Computed values

DFT (PBEsol) run on Mg3La2YZn6In3 (space group F222) finished: density of states within about 0.4 eV of the Fermi level = 0.536 states/eV per atom, energy of mixing from MgLaZn2In and MgYZn2In in the F222 structure = 2.046 meV/atom
DFT (PBEsol) run on Zr2NbMo3N6 (space group P312) finished: density of states within about 0.4 eV of the Fermi level = 0.377 states/eV per atom